Within DFT-HSE06, In substituting for Hf adjacent to a vacancy on the O sublattice in m-hafnia (charge 0, spin 1/2, on the O site with 3 Hf at a mean 2.08 Å, about C1 symmetry, nucleus: O with 2 Hf at 2.01 to 2.09 Å and 1 In at 2.12 Å, 2.12 Å from the atom with the most spin) (remark: this charge is never the stable one) is found to have an oxygen-17 hyperfine interaction tensor eigenvalue closest to zero of -34.9 MHz, a ¹⁷O A-tensor eigenvalue of intermediate magnitude of -35.0 MHz, an oxygen-17 hyperfine interaction tensor eigenvalue farthest from zero of -55.2 MHz and a core contribution to the ¹⁷O Fermi contact term of 5.00 MHz. C substituting for O adjacent to Ga substituting for Si in quartz (silicon dioxide) (P3$_{2}$21) (charge 0, spin 1/2, about C1 symmetry, nucleus: O with 2 Si at 1.61 Å, 2.8 Å from the atom with the most spin) was studied in DFT-HSE06, where its oxygen-17 hyperfine interaction tensor eigenvalue closest to zero equals -1.82 MHz, its ¹⁷O A-tensor eigenvalue of intermediate magnitude equals -1.88 MHz, its oxygen-17 hyperfine interaction tensor eigenvalue farthest from zero equals -9.29 MHz and its core contribution to the ¹⁷O Fermi contact term equals 1.68 MHz.